DFT results

According to HSE06 ΔSCF on r2SCAN+rVV10 geometries, a Si atom (in H3OSi; bonded to 2 H and O, and to O of the surface) of the adsorbed product of the step O-SiH3* + H2O → O-SiH2(OH)* + H2 (earlier: SiH3(NiPr2) binds at O-H and loses NiPr2 as HNiPr2) on amorphous InGaZnO4 with 6.9 OH per nm² (coverage 0.86 per nm²) (remark: not checked against measurements; one small patch, and a learned potential made the glass; the surface is metastable, as it has a lower form; the product may have lower forms) has a Si 2p3/2 core-electron binding energy shift (ΔCEBE) relative to Si attached to 3 H and N in an isolated SiH$_3$(NiPr$_2$) molecule of -0.13 eV. At the scalar-relativistic r2SCAN level, an isolated pair of neutral Ni and Ru atoms (lowest electronic state found, spin-unrestricted) shows a net number of unpaired spins at a separation of 1.5 Å of 2, a net number of unpaired spins at a separation of 1.6 Å of 4, a net number of unpaired spins at a separation of 1.8 Å of 4 and a net number of unpaired spins at a separation of 2 Å of 4.